- RuNi3Al4 (110) surface (space group No. 123), thickness t = 10.4 Å: r2SCAN+rVV10 surface energy σ 2.11 J/m2
- TiCr2, film, in (10-10) orientation,, thickness ≈ 8 Å, Mo substituted for the outermost Cr: optPBE-vdW vacuum work function 4.22 eV
- Ti4W4C5 (space group R3m), P substituting for C (site 2 of 3), 1 in 10: DFT (LDA) DOS near EF (about ±0.4 eV) 0.472 states/eV per atom
- CaTlBr3 (space group No. 11): DFT (LDA) electron effective mass m* 0.58 mₑ
- Zr4S7Se (space group No. 8): r2SCAN+D3(BJ) hole eff. mass (directional harmonic avg.) 0.770 mₑ
- Y2RuNi (110) surface (space group No. 123), thickness t = 11.9 Å: SevenNet-0 (machine-learned potential) surface energy σ 1.09 J/m2
- W2Rh9Ga (space group No. 123), tungsten-site zirconium (Zr(W)), site fraction 1/8: r2SCAN+SOC DOS near EF (about ±0.4 eV) 0.672 states/eV per atom
- Sr2IrNiO6 (100) surface (space group No. 87), thickness t = 8.2 Å: DFT-r2SCAN DOS near EF (about ±0.2 eV) 0.246 states/eV per atom, DOS spin polarization near EF -4.17 %, highest spin magnetic moment among all atomic sites 1.613 μB
- MgTl2SnS4 (space group No. 121), neutral interstitial sulfur (S(i)), simulation box of 32 atoms: DFT-HSE06 theoretical widest band gap in the vicinity of the Fermi level 1.632 eV, theoretical energy gap between occupied and unoccupied states 1.632 eV
- LaYAgCu, (110) film, about 8 Å thick: HSE12s DOS near EF (about ±0.2 eV) 0.717 states/eV per atom
- HfPdSb (space group No. 189): DFT-r2SCAN volume per atom 19.4 Å³ per atom
- Sc4Ru3Co (space group I4/mmm), (100) surface, 4.4 Å film: HSE03 vacuum work function 3.63 eV
- Na2ZnPH (100) surface (space group No. 11), thickness t = 12.0 Å: DFT-HSE06 theoretical band gap 1.61 eV
- Ga5P4Sb (space group No. 8), gallium-site tin (Sn(Ga)) (site 3 of 5), site fraction 1/15: DFT-PBEsol ΔE_sub 1.54 eV
- SrCaSn (110) surface (space group No. 216), thickness t = 10.9 Å: DFT-HSE06 electron affinity (EA) 2.58 eV
- SrTcO3, (110) film, about 10 Å thick (on the ordered crystal's own axes), with S for the outermost O: DFT-HSE06 valence band maximum below the vacuum level 4.96 eV
- FePd2Au (space group No. 123): PBEsol+SOC magnetization M 0.90 μB/atom
- HfZrTiS3Se3 (space group No. 146): CAM-B3LYP (remark: doubtful: it includes the strain energy of another functional's geometry) E_mix (ref. Zr2TiS3Se3 and Hf2TiS3Se3, both R3) 0.082 meV atom⁻¹
- SrGa6 (space group P4/nbm): DFT-PBEsol DOS near EF (about ±0.4 eV) 0.261 states/eV per atom
- Os4SiGe3 (space group R3): DFT-HSE06 hole eff. mass (directional harmonic avg.) 0.746 mₑ, median optical transition energy E_med 4.480 eV, E_mix (ref. OsGe and OsSi, both P213) 9.401 meV atom⁻¹
- Ga3Al5P5As3 (space group No. 8), gallium-site silicon (Si(Ga)) (site 3 of 3), site fraction 1/6: DFT (LDA) ΔE_sub 1.27 eV
- Li3WO3F3 (space group R3): DFT (LDA) volume per atom 9.8 Å³ per atom
- Sn4Cd4S4Te3Se (space group Fmm2): DFT-PBEsol (remark: doubtful: the cell and its end members may not have kept one structure) E_mix (ref. SnCdSSe and SnCdSTe, both Pmmn) 3.219 meV atom⁻¹
- ZrTiSi4 (010) surface (space group No. 2), thickness t = 10.0 Å: HSEsol vacuum work function 3.90 eV